## Ti4GeC2Sb (P-6m2)
LAK results
remark: doubtful: it includes the strain energy of another functional's geometry
energy of formation: -0.71 eV per atom

## Mg2Pb3S3Se2 (R-3m)
BLYP results
energy of formation: -1.00 eV per atom